crystal & case & method & remark & result \\
\hline
Sn solute atom at the [0001]-tilt Σ7 (21$\bar{3}$0) symmetric GB in hexagonal close-packed Ru & most compressed Ru substitutional site, solute coverage 1/0.61 nm⁻² & r2SCAN & this method missed its lab check & segregation energy ΔE$_{seg}$ from a bulk Ru substitutional site (negative if bound) -0.46 eV \\
W at the coincidence interface of Ru(0001) with TiN(001) & one solute atom per 1.01 nm², matched at 16:11 surface cells, rotated by 4.3°, TiN strained by 3.1% and -0.2% & r2SCAN & not checked against measurements; an idealized interface, with no sites tried inside the TiN & segregation energy at the most stable site, relative to a substitutional site in bulk Ru (negative = favorable segregation) -0.38 eV \\
Co at the coincidence interface of Ru(0001) with β-Si$_3$N$_4$(0001) & 1.58 nm² of interface per solute atom, surface cell ratio 25:3, relative rotation 30°, residual Si$_3$N$_4$ strain 2.6% / 2.6% & r2SCAN & not checked against measurements; an idealized interface, with no sites tried inside the Si3N4 & segregation energy at the most stable site, relative to a substitutional site in bulk Ru (negative = favorable segregation) -0.68 eV \\